DFT (LDA) gives ordered Rb₀.₅Na₀.₅HO (Pm, No. 6) a conduction-band effective mass of 0.50 m₀.
DFT (PBE) predicts that SrAl2HfO6 (Imm2) (+0.8% biaxial strain in the (001) plane) has a conduction-band effective mass of 1.22 m₀.
DFT (PBE) gives ScSi₂TaO₈ (I-4m2, No. 119) (-1% uniaxial strain along [001]) a conduction-band effective mass of 1.87 m₀.
Experimentally, AlAs (zincblende, F-43m) has an electron mass of 0.35 m_e (X minimum). DFT (PBE) predicts that WZ aluminium arsenide (remark: doubtful) has a conduction-band effective mass of 0.32 m₀.
GLLB-SC predicts that InGa4YN6 (P3m1) (-1.5% biaxial strain in the (0001) plane) has a conduction-band effective mass of 0.19 m₀.
DFT (PBEsol) predicts that germanium(IV) oxide (Pccn, No. 56) (+1.5% biaxial strain in the (001) plane) has a conduction-band effective mass of 0.38 m₀.
Experimentally, unstrained ZnS (phase not stated) has an electron mass of 0.28 m_e (300 K). DFT (PBEsol) gives 10H-ZnS (P63mc) (-3% uniaxial strain along [1-100]) a conduction-band effective mass of 0.17 m₀.
DFT (PBEsol) predicts that HfZrSnO₆ (P3m1, No. 156) (at 10 GPa) has a conduction-band effective mass of 0.73 m₀.
DFT (r2SCAN) predicts that Pb₂Zn₃S₄Se (R3m, No. 160) has a conduction-band effective mass of 0.96 m₀.
DFT (PBE) predicts that ordered Mg₀.₅Cd₀.₅Si₀.₅Ge₀.₅O₃ (R3, No. 146) (+2.25% biaxial strain in the (0001) plane, other dimensions held) has a conduction-band effective mass of 0.28 m₀.
r2SCAN+rVV10 predicts that h-boron nitride (P6₃/mmc, No. 194) (+1% uniaxial strain along [1-100]) has a conduction-band effective mass of 0.54 m₀.
As measured, SiO2 (amorphous) has an electron mass of 0.5 m_e (film, tunnelling effective mass, thermally grown thin oxide, Fowler-Nordheim tunnelling). DFT (PBEsol) predicts that SiO2 (Cmcm) (-0.5% biaxial strain in the (100) plane) has a conduction-band effective mass of 0.62 m₀.
DFT (PBE) gives InGaAl2O6 (R3) a conduction-band effective mass of 0.29 m₀.
DFT (PBE) gives ordered Ge₂.₅Sn₀.₅N₄ (Pm, No. 6) (-1% biaxial strain in the (100) plane) a conduction-band effective mass of 0.21 m₀.
LAK predicts that cubic strontium zirconium trioxide has a conduction-band effective mass of 0.53 m₀.
DFT (PBEsol) predicts that rhombohedral lanthanum aluminium oxide (+0.75% uniaxial strain along [11-20]) has a conduction-band effective mass of 0.66 m₀.